crystal	symmetry	theory	remark	ΔH_mix relative to Mg3In2Ga3 (Immm) and Mg3Tl2Ga3 (Immm) [meV per atom]
Mg6Tl3InGa6	#5	DFT (r2SCAN)	doubtful: it includes the strain energy of another functional's geometry	3.217